Simulation summary

r2SCAN+rVV10 predicts that intermetallic SrIn$_{2}$Bi (#123) has a plasma frequency of 5.89 eV, an RMS Fermi velocity of 9.78 ×10⁵ m/s, a ρλ of 14.7 ×10⁻¹⁶ Ω m², a smallest intraband plasma frequency of 5.76 eV, a largest intraband plasma frequency of 6.14 eV and a resistivity–mean free path product along the best axis of 13.3 ×10⁻¹⁶ Ω m². DFT-r2SCAN predicts that intermetallic CaCu$_{2}$In$_{3}$ (#191) has an electric field gradient (EFG) V$_{zz}$ at calcium nuclei of 1.10 ×10²¹ V/m², a quadrupole asymmetry parameter for calcium of 0.00, a magnitude of the Ca quadrupole coupling constant of 1.09 MHz, a frequency of the uppermost Ca NQR line of 0.233 MHz, an electric field gradient (EFG) V$_{zz}$ at copper nuclei of -0.53 ×10²¹ V/m² and a quadrupole asymmetry parameter for copper of 0.00.